DFT results

| compound | space group | system | method | remark | result |
|---|---|---|---|---|---|
| Hg2ZnSe2Te | I-4m2, No. 119 | - | PBEsol | - | density 7.342 g/cm³; mean distance to the nearest neighbour 2.598 Å; lattice constant a 4.301 Å; mean distance from the Hg site to its 4 nearest neighbours 2.724 Å |
| TiRuFeAl | F-43m | - | PBEsol | - | magnetic moment 0.19 μB/atom |
| ordered MoPtSe2.5Te1.5 | Pm, No. 6 | keeping the Hf2Pt2Se5Te3 lattice | rev-vdW-DF2 | - | mean distance to the nearest neighbour 2.591 Å; mean distance from the Mo site to its 8 nearest neighbours 2.774 Å |
| La2Al2Ge | Cmcm, No. 63 | - | PBEsol | - | volume 24.9 Å³/atom |
| Pd8Tl | I4/mmm, No. 139 | - | PBEsol | - | density of states within about 0.2 eV of the Fermi level 1.204 states/eV per atom |
| Y2Co3NiSi4 | C222 | - | HSE06 | doubtful: it includes the strain energy of another functional's geometry | formation energy -0.71 eV/atom |
| ordered Sn0.5Ge0.5 | C2/m, No. 12 | - | PBEsol | - | volume 28.5 Å³/atom |
| SrNiPdInSi | Pma2, No. 28 | - | r2SCAN | - | density 6.760 g/cm³; mean distance to the nearest neighbour 2.607 Å; lattice constant a 6.133 Å; lattice constant b 10.32 Å; lattice constant c 6.143 Å; mean distance from the In site to its 7 nearest neighbours 2.886 Å |
| BaCd3O4 | Cmmm, No. 65 | - | MACE-MPA-0 (machine-learned potential) | - | formation energy -1.43 eV/atom |
| CrMnF6 | R-3, No. 148 | - | PBEsol | without LO-TO splitting | highest zone-center phonon 575 cm-1 |
| Ag2ZnSnS4 | I-42m, No. 121 | - | PET-OMAD-S (machine-learned potential) | - | volume 22.3 Å³/atom |
| TiNAt | Pmmn, No. 59 | keeping the HfNAt lattice | vdW-DF2 | - | bulk modulus 18 GPa |